First-principles data

## copper disulphide (No. 58), J ∥ [001] on (010), single crystal, Fuchs-Sondheimer-type diffuse surfaces with p = 0
r2SCAN + a Boltzmann size-effect model results
remark: not checked against measurements; its bulk resistivity comes from a calculation that missed its lab check
film resistivity ρ at t = 5 nm, T = 295 K: 30.7 uOhm cm
film resistivity ρ at t = 10 nm, T = 295 K: 27.6 uOhm cm
film resistivity ρ at t = 20 nm, T = 295 K: 25.8 uOhm cm

## reaction CH₃CHCH₂* → CH₃CHCH* + H* on Ru/Si-terminated CsCl-type RuSi(110)
rev-vdW-DF2 results
remark: not checked against measurements
ΔE of reaction with adsorbates at infinite separation: 0.22 eV

## splitting of chemisorbed SiBrCH₃ into adsorbed SiCH₃ and a bromine adatom on Si-terminated TaSi₂(101̄2)
rev-vdW-DF2 results
dTS(Si-Br), breaking bond: 2.67 Å
ν_imag of the transition state (magnitude, slab frozen): 67 cm⁻¹
net Bader charge of the adsorbate at the transition state: -0.31 e
zero-point energy correction to the forward activation energy: -0.02 eV

## near-interface V_O at Si(001)/SiO₂, interface model 3, layer: amorphous SiO₂, distance from interface 1: 5.6 Å, bonded atoms: 2 Si
HSE results
remark: one site in one model; a metastable level; not converged with the cell's size; this method missed its lab check; includes rebonding
mass-weighted displacement ΔQ between charge states +2 and +1: 11.7 amu^½ Å

## dissociation of adsorbed CH₂C(N)CH₂O into adsorbed CH₂C(CH₂)N and O on Cu(111)
RPBE//rev-vdW-DF2 results
ETS − EIS, with the adsorbed reactant as initial state: 1.17 eV

## hydroxylated ZrO₂(1̄11) in the monoclinic phase, with 4.5 bridging OH/nm², reaction O-H* + HfCl4 → O-HfCl3* + HCl at a full inhibitor layer of butylphosphonic acid (bound by BuPO3H2 + OH* → PC4H10O3* + H2O; 4.5 per nm²), less one molecule per cell,, A = 1.33 nm² per cell
optB88-vdW//r2SCAN+rVV10 results
remark: not checked against measurements; from a constrained structure, not a true saddle; the reference layer relaxed to a lower form; the true top may be higher
apparent barrier (transition state vs. separated reactants): 0.19 eV
activation barrier from the adsorbed state: 0.90 eV
transition-state destabilization by the inhibitor (positive if raised), inhibited minus uninhibited surface at their respective best sites: 2.30 eV

## low-density a-InGaZnO₄ (ρ = 5.24 g/cm³), Zn atom (bonded to 4 O at 1.91 to 2.04 Å), pristine structure from quench run 7
HSE06 on r2SCAN geometries results
remark: such values missed their lab check; a learned potential made the glass
⁶⁷Zn quadrupole coupling constant (C_Q): 21.5 MHz

## one H2 molecule on free-standing graphene with a 21.8° tilt boundary of pentagons and heptagons
HSE06-D3(BJ) on r2SCAN+rVV10 geometries results
remark: r2SCAN+rVV10 missed its lab check on the few such cases measured; partly strain, at r2SCAN+rVV10's lattice constant
ETS − E_sheet − E_gas for permeation: 7.33 eV
permeation barrier height E(TS) − E(physisorbed): 7.40 eV